First-principles data

Within MEAM (force field), MnFe3Co3 (space group R3m, rhombohedral) is found to have a G_Hill of 58.88 GPa, a Young's modulus (Voigt–Reuss–Hill average) of 159.4 GPa, a C11 of 281.9 GPa, a C12 of 137.2 GPa, a C13 of 120.9 GPa and a C33 of 310.3 GPa.
Substitutional vanadium on the Ti site in Ti2Rh4Ni2B (space group I4/mmm, tetragonal) (1/8 substitution) was studied in r2SCAN+rVV10+SOC, where its electronic density of states near the Fermi level (within about 0.4 eV) equals 0.550 states/eV per atom.
Ir substituting for Te (6-fold site) in Te4O9 (space group R-3) (1 in 16) was studied in HSE06 hybrid DFT, where its computed energy separation between the highest filled and lowest empty states equals 2.007 eV, its net spin magnetic moment per cell equals 3 μB and its maximum site-projected spin moment equals 1.308 μB.
Within HSE06 hybrid DFT, the (11-20) surface of AuSnAs (space group P3m1) (3.9 Å film) (remark: doubtful: it includes the strain energy of another functional's geometry) is found to have a surface energy γ of 0.51 J m-2.
A neutral vacant Al site in HfCrRuAl (space group F-43m, cubic) (supercell of 32 atoms) was studied in DFT-LDA (remark: doubtful), where its net spin magnetic moment per cell equals 25 μB.
A neutral vacant In site (site 2 of 2) in InGaAlSb3 (space group Pm, monoclinic) (48-atom supercell, elemental reference states) was studied in HSE06 hybrid DFT (remark: doubtful: it includes the strain energy of another functional's geometry), where its energy of formation equals 2.52 eV.
Pt2Cu (001) (space group Cmcm, orthorhombic) (5.8 Å thick layer) was studied in DFT (PBEsol), where its surface energy γ equals 2.27 J m-2.
Within r2SCAN meta-GGA, CaMgIn (100) (space group P4/nmm, tetragonal) (17.8 Å thick layer) is found to have an electron work function of 3.28 eV.